Simulation summary

r2SCAN+rVV10 gives a shorted FeCAP made of (001)-oriented Pca21 Hf0.5Zr0.5O2 and (100)-oriented, oxygen-terminated RuO2 electrodes (8 cation planes thick, ordered alloy, rutile RuO2 strained to fit the film, abrupt single-domain model, polarization counted from cubic fluorite, with 1/2 O removed and 1/2 N added for each outermost cation at its top interface, polarized away from the top interface, at the interface that the polarization points away from) (remark: not checked against measurements; an electrode reconstructed) an areal density of contacts from the film's Zr to the electrode's Ru of 6.3 per nm², a shortest length of contacts from the film's Zr to the electrode's Ru of 3.03 Å, a mean length of contacts from the film's Zr to the electrode's Ru of 3.22 Å, an areal density of contacts from the film's Hf to the electrode's Ru of 7.6 per nm², a shortest length of contacts from the film's Hf to the electrode's Ru of 3.12 Å and a mean length of contacts from the film's Hf to the electrode's Ru of 3.32 Å.